Calculated properties

GGA-PBEsol run on (101)-oriented alpha-cristobalite SiO2 with 4.9 Q3 Si-OH surface sites per nm², band of the symmetric C-H stretch of CH2 bonded to C and Zn (one mode per cell) at the reacting site after the step Hf-O-H* + ZnEt2 → Hf-O-ZnEt* + C2H6 (earlier: HfCl4 binds at O-H and loses Cl as HCl, then H2O replaces the grafted group's Cl with OH, releasing HCl (three times)), simulation cell of 1.6 nm² (remark: not checked against measurements; another conformer than in r2SCAN+rVV10; the product may have lower forms) finished: absolute IR intensity A per cell (E-field perpendicular to the surface) = 11 km/mol